Mg2Hg3SeTe4 (space group Immm)
functional: vdW-DF2
average DOS within approximately ±0.2 eV of the Fermi level: 0.427 states/eV per atom

triclinic C4H16B5NO11 (space group P1), ε_biax = -0.75% in the (001) plane
functional: r²SCAN+rVV10
remark: doubtful: the cell isn't fully relaxed
hole effective mass mh* harmonically averaged over directions: 7.476 m₀
average in-plane stress (σxx + σyy)/2 (tensile > 0): -0.216 GPa

cubic Sr3SnSe (space group Pm-3m)
functional: r²SCAN
mass density: 3.926 g/cm3
mean nearest-neighbour (NN) spacing: 3.139 Å
lattice parameter along the a axis: 5.797 Å
mean bond length between the Se site and its 6 nearest neighbours: 2.899 Å

HfTa3N4 (space group C2/m), on the lattice of HfMo3N4
functional: GGA-PBEsol
average DOS within approximately ±0.2 eV of the Fermi level: 0.302 states/eV per atom

wurtzite-derived BeSiN2
functional: HSE06@PBE
calculated E_gap: 6.5 eV

tetragonal Au7Li (space group I4/mmm)
functional: GGA-PBEsol
elastic constant C33: 178.5 GPa
elastic constant C44: 41.42 GPa
Poisson's ratio from the Hill-averaged bulk and shear moduli: 0.401
vL (polycrystal): 3.326 km/s
transverse sound velocity vt of the polycrystalline aggregate: 1.353 km/s
θD from the mean sound velocity: 179.2 K

tetragonal Pd5Cu4 (space group I4/mmm), +2% biaxial strain in (100), no Poisson relaxation
functional: HSE
calculated E_gap: 0.0 eV

trigonal BaLa2Se3 (space group P-3m1)
functional: PET-OMat-S (machine-learned potential)
V/N: 31 Å³/atom

trigonal U4ReOsAl6 (space group P-3m1), under uniaxial strain of +4.5% in the [0001] direction
functional: GGA-PBEsol
lattice parameter along the a axis: 5.152 Å
c: 9.386 Å
mass density: 11.47 g/cm3
mean nearest-neighbour (NN) spacing: 2.749 Å
minimum first-shell coordination distance d_min of Os: 2.769 Å
longest Os bond length in the first coordination shell: 2.999 Å

hexagonal Cr2MoVN4 (space group P-6m2), P-6m2-ordered, unlike-pair fraction 18%
functional: r²SCAN
V/N: 9 Å³/atom

trigonal CsInMo2O8 (space group P-3m1)
functional: RS-DDH
calculated lowest direct band-gap energy E_dir: 7.443 eV

trigonal TlCaSbBr6 (space group P312)
functional: PET-OMAD-S (machine-learned potential)
bulk modulus B0: 15 GPa